Computed values

monoclinic IrLaCaGe$_{2}$ (space group #12) was studied in r2SCAN meta-GGA, where its lanthanum 5d occupation number per atom equals 2.2, its occupied La 5d band centre relative to E$_{F}$ equals -2.36 eV, its lanthanum 4f occupation number per atom equals 0.2, its occupied La 4f band centre relative to E$_{F}$ equals -1.72 eV, its iridium 5d occupation number per atom equals 8.1 and its occupied Ir 5d band centre relative to E$_{F}$ equals -2.76 eV. Within r2SCAN meta-GGA, triclinic GaAu$_{6}$Pd$_{2}$ (space group #2) is found to have a total DOS at the Fermi energy calculated with SOC of 0.35 per eV per atom.